Simulation summary

Task: estimate the r²SCAN result for BaAmF5 [C2/c, monoclinic].
Answer: cell volume per atom 16.1 Å³/atom

Task: estimate the r²SCAN result for Zr2TiCo3 [Imma].
Answer: heat of formation -0.32 eV per atom